formula, symmetry, system, method, result, lab value
Hf3Os2Bi2, "I4/mmm, #139", -, r2SCAN, formation energy -0.48 eV per atom, -
MgNiPt5Au3, "C2/m, #12", -, r2SCAN, calculated density 17.55 g cm⁻³; decomposition energy ΔE_d (compound minus competing phases) 66 meV/atom; cohesive energy 4.72 eV per atom; D(E_F) 0.52 per eV per atom, -
Ru3BeGaSi, P3m1, -, r2SCAN, formation energy -0.43 eV per atom, -
Na2Sr2HgPo2Te, "R-3m, #166", -, G0W0 from r2SCAN (with r2SCAN's spin-orbit coupling added), calculated G0W0+SOC direct band gap 1.76 eV; lowest direct bandgap relative to the fundamental bandgap (one-shot GW with spin-orbit interaction) 0.00 eV, -
MnFe3Al4, "P4/mmm, #123", neutral vacant iron site (VFe), r2SCAN, change in net magnetic moment per vacancy -2.19 Bohr magnetons, -
Li4Hg16Cd13Mn2Se32, "Cmm2, #35", -, r2SCAN+rVV10, formation energy -0.52 eV per atom, -
ZnRuN2, "I-42d, #122", -, r2SCAN, average volume per atom 11.9 Å³ per atom, -
Cs7CaTe5F23, "P-1, #2", -, r2SCAN+rVV10, calculated bandgap energy 1.98 eV, -
CsHg, "P-1, #2", -, r2SCAN+rVV10, calculated density 6.06 g cm⁻³; decomposition energy ΔE_d (compound minus competing phases) -23 meV/atom; cohesive energy 1.00 eV per atom; D(E_F) 0.76 per eV per atom, "density 5.91 g/cm³ (KHg type, triclinic)"
Mg2TiSnAs4, I-42m, (001) surface, r2SCAN+rVV10, surface energy γ 0.76 J/m2, -
Ba4BiSc2O6, "I4/mmm, #139", -, r2SCAN, shear modulus 40 GPa; E-modulus 101 GPa, -
Sc3Ni6Si2, "Im-3m, #229", "(100) surface plane, spin-paired calculation", PBEsol, surface energy γ 2.12 J/m2, -